{"formula": "Cu₂AgInTiSe₄", "sg": "P-42m", "xc": "MACE-MPA-0 (machine-learned potential)", "remark": "doubtful: the cell and its end members may not have kept one structure", "energy of mixing from Ag3InTiSe4 and Cu3InTiSe4 in the P-43m structure [meV/atom]": -19.81}